Calculated properties

ωB97M-V//PBE0-D3(BJ) predicts that the gas-phase reaction SbMe3 + NH3 → SbMe2(NH2) + CH4 (remark: not checked against measurements) has a reaction enthalpy at 298 K of -16.9 kJ/mol, a Gibbs energy of reaction at 298 K and 1 bar of -18 kJ/mol, a Gibbs energy of reaction at 500 K and 1 bar of -20 kJ/mol and a Gibbs energy of reaction at 700 K and 1 bar of -21 kJ/mol.
r2SCAN on r2SCAN+rVV10 geometries predicts that an unsupported (100) nanosheet comprising 2 cationic layers of antipolar Pbca-Hf0.5Zr0.5O2 (indices based on a 10.0 × 5.2 × 5.1 Å unit cell, layered Hf/Zr ordering, bare surfaces) (remark: not checked against measurements) has a surface energy (mean of both faces) of 1.83 J/m2, an energy relative to the bulk monoclinic (P21/c) phase of 1553.1 meV per cation, an energy of the crystal that it was cut from relative to the bulk monoclinic (P21/c) phase of 40.9 meV per cation and a magnitude of the difference between its faces' vacuum levels of 0.00 eV.
transition-state theory with Eckart tunneling on PW6B95-D3(BJ)//ωB97X-D3(BJ) predicts that the gas-phase ligand exchange Ru(EtCp)(dmpd) + Al(CH3)3 → Ru(dmpd)(CH3) + Al(EtCp)(CH3)2 (dmpd: 2,4-dimethylpentadienyl) (remark: not checked against measurements; in ωB97M-V at 300 °C it's limited by the products' separation, so only an upper bound) has a log10 of the rate constant in cm³ molecule⁻¹ s⁻¹ (100 °C, high-pressure limit) of -40.7, a log10 of the rate constant in cm³ molecule⁻¹ s⁻¹ (200 °C, high-pressure limit) of -33.7, a log10 of the rate constant in cm³ molecule⁻¹ s⁻¹ (300 °C, high-pressure limit) of -29.2 and a log10 of the rate constant in cm³ molecule⁻¹ s⁻¹ (400 °C, high-pressure limit) of -26.1.
RPBE//rev-vdW-DF2 predicts that breakdown of CH2CCC already adsorbed on Co/Si-terminated CoSi(100) into CH2C* and C2* has an activation barrier from the adsorbed reactant of 1.29 eV.
r2SCAN on r2SCAN+rVV10 geometries predicts that a surface Ru atom (bonded to H, O and 9 Ru, and to Ge of the adsorbate; 1.0 Å below the adsorbate-free surface's top heavy atom) beside reacted GeH4 (split into GeH3 (on Ru) and H (on Ru)) on (2×2)-O_hcp/Ru(0001) at θ_O = 0.25 (adsorption density 0.99 nm⁻²) (remark: other products may be lower) has a Bader charge of Ru (ground state) of 0.17 e and a Bader charge of Ru (with the core hole, counting its charge) of -0.14 e.
HISS gives O interstitial in 5:1:6 (In:Ga:Zn) amorphous In-Ga-Zn oxide (at a site where it rests at charge 0 as a peroxide ion, with O bonded to In at 2.24 Å, In at 2.31 Å, Zn at 2.42 Å, and O bonded to In at 2.20 Å, In at 2.31 Å, In at 2.35 Å, Fermi level at the conduction band minimum, against ½O2) (remark: a learned potential made the glass; not checked against measurements, and a related check on crystals missed; one site in one model) a formation energy (charge 0) of 0.06 eV and a formation energy (charge -2) of -1.77 eV.
r²SCAN gives a Ga atom (neighbours O at 1.84, 1.85, 1.86 and 1.89 Å; nearest metal Ga at 3.28 Å; 3.02 Å from the defect) at interstitial H (charge 0; as unbonded H; nearest metals Ga at 2.2 Å, Ga at 2.9 Å, Ga at 3.0 Å, Ga at 3.1 Å and Ga at 3.1 Å) in amorphous In-Ga-O with In:Ga = 1:5 (remark: a learned potential made the glass; this method's Ga and In couplings were 30 to 70% too small in two measured radicals; the isotropic part lacks core polarization; this form is never the stable one in HSE06) an isotropic ⁶⁹Ga hyperfine coupling of -12.0 MHz, a principal ⁶⁹Ga hyperfine value (smallest in size) of -11.4 MHz, a principal ⁶⁹Ga hyperfine value (middle in size) of -12.2 MHz and a principal ⁶⁹Ga hyperfine value (largest in size) of -12.2 MHz.
transition-state theory on HSE06-D3(BJ)//r2SCAN+rVV10 predicts that the reaction Ru(tmm)(CO)3 → Ru(tmm)(CO)2* + CO (Ru(tmm)(CO)3 = tricarbonyl(trimethylenemethane)ruthenium) at a full inhibitor layer of tris(dimethylamino)(methyl)silane (bound by SiMe(NMe2)3 + H* → SiC5H15N2* + C2H7N; 0.7 per nm²) on methylated a-SiO2 representing SiOCH, with surface densities of 2.8 nm⁻² for Si-CH3 and 1.4 nm⁻² for OH (cell footprint 1.45 nm², gas pressure set to 10 Pa) (remark: not checked against measurements; one patch of a glass that a learned potential made; the slab may have a lower form; with estimated vibrations) has a log10 of the net rate per site in s⁻¹, ignoring competing reactions (150 °C) of -17.0, a log10 of the net rate per site in s⁻¹, ignoring competing reactions (250 °C) of -13.8 and a log10 of the net rate per site in s⁻¹, ignoring competing reactions (350 °C) of -11.7.
transition-state theory on optB88-vdW//r2SCAN+rVV10 (no better than guessing on published processes) predicts that the initial uptake of bis(cyclopentadienyl)dihydridomolybdenum after the inhibitor acetylacetone (enol) (100 Pa; a layer with a one-molecule gap in each cell wherever it stays) on clean Mo(110) vs. a-Si3N4, σ(NH2) = 4.3 nm⁻², σ(NH) = 4.3 nm⁻² (precursor partial pressure 10 Pa) (remark: r2SCAN+rVV10 missed its lab check on sticking probabilities; first steps on ideal surfaces, not a film's selectivity; one patch of a glass that a learned potential made; the slab has a lower form; this approach missed its lab check on selectivity; uptake on Mo(110) may be too high) has a log10 of the uptake rate on Mo(110) over that on Si3N4 (150 °C) of 13.3, a log10 of the uptake rate on Mo(110) over that on Si3N4 (250 °C) of 10.8 and a log10 of the uptake rate on Mo(110) over that on Si3N4 (350 °C) of 9.2.
HSE06 predicts that a chlorine–sulfur defect pair (Cl_i–S_Si) in elemental silicon (spin-polarized, total moment 0 μB at charge state +1 and 1 μB at charge state 0) (remark: it has rearranged away from the named sites; one vibration describes it poorly; such values missed their lab check) has a Huang Rhys factor (charge +1, from the geometry of charge 0) of 20, an effective phonon energy (charge +1, along the +1/0 configuration coordinate) of 22 meV, an effective phonon energy (charge 0, along the +1/0 configuration coordinate) of 12 meV and an emission width at 0 K (hole capture at charge 0) of 0.05 eV.
ωB97M-V/SMD//B3LYP-D4 gives the aqueous oxidation of the Ge-Si bond of Ge(GeH3)(SiH3)(OH)-SiH3 (a cluster model of SiGe) by peracetic acid (3 further explicit waters, etchant at 1 mol/L, multistep oxidation) (remark: this method missed its lab check) a Gibbs energy of the reactant complex relative to the separated reactants (25 °C) of 12.0 kJ/mol, a Gibbs energy of the first transition state relative to the separated reactants (Si-O forms, 25 °C) of 83.1 kJ/mol, a Gibbs energy of the first intermediate relative to the separated reactants (with the bond whole, 25 °C) of 71.1 kJ/mol, a Gibbs energy of the second intermediate relative to the separated reactants (with the bond whole, 25 °C) of 56.1 kJ/mol, a Gibbs energy of the third transition state relative to the separated reactants (Ge-O forms, Ge-Si breaks and O-O breaks, 25 °C) of 69.3 kJ/mol and a Gibbs energy of the product complex relative to the separated reactants (25 °C) of -432.6 kJ/mol.
B3LYP-D4/C-PCM predicts that the second transition state in the aqueous cleavage of the Si-F bond of Si(SiH3)3-F (a cluster model of silicon after a halogen's etch) by NH3 (3 further explicit waters, etchant at 1 mol/L, associative path; at this point: Si-F breaks) has a Si-F distance (bond to the leaving group) of 2.227 Å and a magnitude of the imaginary frequency of 110 cm-1.